Calculated properties

* Al2B4SbPAs4 (Cm): r2SCAN bulk modulus K 105 GPa
* Zr12NiSi11 (Imm2): HSE06 electronic DOS in a window of about ±0.4 eV centered on the Fermi energy 0.352 states/eV per atom
* Li2Sn2Se3 (P-1), Pb at the Sn position, site fraction 1/10: r²SCAN+rVV10+SOC (remark: doubtful: the cells may differ in a second way, such as a distortion that only some of them made, so their differences needn't come from the stated change) substitution energy E_sub -0.22 eV
* MgCd3S3Se (P3m1), neutral S monovacancy (site 1 of 3), 32-atom supercell: SCAN0 calculated largest eigenvalue gap in the neighborhood of the Fermi level 2.991 eV, calculated E_gap (HOMO-LUMO) 2.991 eV
* Sn3Ge2Si3 (P3m1), neutral Si-on-Sn antisite (site 2 of 3), 32-atom cell: PBEsol electronic DOS in a window of about ±0.4 eV centered on the Fermi energy 0.197 states/eV per atom
* TaP (I41md): PET-OMAD-S (machine-learned potential) formation energy -1.03 eV/atom
* Fe8Zn(110) surface (I4/mmm), thickness t = 11.9 Å: PBEsol workfunction 4.92 eV
* PtAs (P63/mmc), (10-10) surface, 6.7 Å film: HISS workfunction 5.22 eV
* SnSi4C (Cm), neutral C monovacancy (next to 4 Si), 36-atom supercell, referenced to the pure elements: TM (remark: doubtful: it includes the strain energy of another functional's geometry) ΔE_f 0.24 eV
* Ti3Pd4 (I4/mmm): MS-PBEl electronic DOS in a window of about ±0.2 eV centered on the Fermi energy 0.997 states/eV per atom
* MgZn5SSe5 (Pm), neutral Se monovacancy (site 2 of 5), 24-atom supercell: LDA calculated largest eigenvalue gap in the neighborhood of the Fermi level 1.264 eV, calculated E_gap (HOMO-LUMO) 1.264 eV
* Rh3Zn (R-3m), In at the Zn position (site 2 of 2), site fraction 1/9: r²SCAN+SOC electronic DOS in a window of about ±0.4 eV centered on the Fermi energy 1.072 states/eV per atom
* W2Co3Ni3(10-10) surface (R32), thickness t = 7.7 Å: r2SCAN (remark: doubtful) average distance from each atom to its closest neighbor 2.386 angstrom, slab thickness between the outermost nuclei 6.640 angstrom, closest atom–atom distance 2.313 angstrom
* Sc2FePd (P4/mmm): SCAN calculated VBM–CBM gap 0.00 eV
* RbH2OF (Pnma), (010) surface, 8.3 Å film: vdW-DF3-opt2 electron affinity (EA) 1.65 eV
* La2RuFeSi4 (Amm2), (010) surface, 4.2 Å film: HSE06 calculated VBM–CBM gap 0.00 eV
* Ti3Ni4Ge2Si2 (C2/m), Au at the Ni position, site fraction 1/12: OFR2 (remark: doubtful: it includes the strain energy of another functional's geometry) substitution energy E_sub 1.66 eV
* TaMoO4(110) surface (I4_1md), thickness t = 9.7 Å: MS0 workfunction 5.16 eV
* K2TlFeO4 (I-4): r2SCAN (remark: not the ground state) electron effective mass 0.33 mₑ
* Fe5B2Si (Fmmm), Ge substituting for Si, 1 in 4: PBEsol lattice parameter a 7.708 angstrom, unit-cell edge length b 7.711 angstrom, c 10.16 angstrom, average bond length at the dopant site (10 nearest neighbors) 2.408 angstrom, per-atom volume change ΔV/V_0 0.975 %
* Cu4Zn2TiGeS8 (Pm): WC (remark: doubtful: it includes the strain energy of another functional's geometry) formation energy -0.61 eV/atom
* NiAu2In (I4/mmm): PBEsol bulk modulus K 155 GPa
* Hf2NbCN2(110) surface (I4mm), thickness t = 9.0 Å: MACE-MPA-0 (machine-learned potential) surface energy σ 1.52 J/m2
* CaPd4Ge2 (P4_2/mnm): PET-OMat-S (machine-learned potential) bulk modulus K 114 GPa
* Mo4Pd3Pt5 (C2): PBEsol calculated VBM–CBM gap 0.00 eV
* Hf3Si2(101) surface (P4/mbm), thickness t = 6.4 Å: GAM (remark: doubtful: it includes the strain energy of another functional's geometry) surface energy σ 3.00 J/m2
* HfZr2TiN4 (P3m1), Ta substituting for Zr (site 2 of 2), 1 in 8: PBEsol electronic DOS in a window of about ±0.4 eV centered on the Fermi energy 0.300 states/eV per atom
* Au6AgIn2(100) surface (P4_2/mnm), thickness t = 13.3 Å: PBEsol electronic DOS in a window of about ±0.2 eV centered on the Fermi energy 0.348 states/eV per atom
* Y2RhNi3Ga4 (C222), Co at the Ni position (4-fold site), site fraction 1/9: LDA electronic DOS in a window of about ±0.4 eV centered on the Fermi energy 0.617 states/eV per atom
* In2Al5P3As4 (R3m): rMGGAC calculated largest eigenvalue gap in the neighborhood of the Fermi level 1.969 eV, calculated E_gap (HOMO-LUMO) 1.969 eV
* Hf2Zr5TaON7 (P1), middle pair: r2SCAN electronic DOS in a window of about ±0.4 eV centered on the Fermi energy 0.302 states/eV per atom
* SrPt2InSb(010) surface (P2_1/m), thickness t = 9.0 Å: r2SCAN surface energy σ 0.80 J/m2